Ga on Ni's site in amorphous Ni60Nb40, mean over sites | r2SCAN meta-GGA (remark: not checked against measurements; a learned potential made the glass; only 2 sites gave a value) | substitutional energy with respect to bulk gallium and bulk nickel -0.19 eV